r2SCAN predicts that Ca3BN3 (P4/mmm) has a calculated min. direct gap of 0.868 eV. PBE0 predicts that monoclinic TiSi$_2$O$_6$ (#5) (under biaxial strain of -0.8% in the (001) plane) has a calculated min. direct gap of 6.898 eV. WC gives trigonal CsAu$_3$Se$_2$ (#164) (under biaxial strain of -0.75% in the (10$\bar{1}$0) plane) a calculated min. direct gap of 1.726 eV. LAK predicts that WMoSi4 (P2) (remark: doubtful: the gap is so narrow that the bands may be crossed or inverted) has a calculated min. direct gap of 0.798 eV. LDA (VWN) predicts that Bi2O2Se (I4/mmm) (+1.5% uniaxial strain along [001], other dimensions held) has a calculated min. direct gap of 1.213 eV. HSE06 gives orthorhombic ordered In$_{0.5}$Ga$_{0.5}$P$_{0.25}$As$_{0.5}$Sb$_{0.25}$ (#25) (uniaxial [001] strain of +0.8%) a calculated min. direct gap of 0.600 eV. PBEsol predicts that cubic Li$_3$PbGaTe$_4$ (#215) has a calculated min. direct gap of 0.690 eV. MS2 gives hexagonal WSnS$_4$ (#187) (at the lattice parameters of WReS$_4$) (remark: doubtful: the gap is so narrow that the bands may be crossed or inverted) a calculated min. direct gap of 1.207 eV.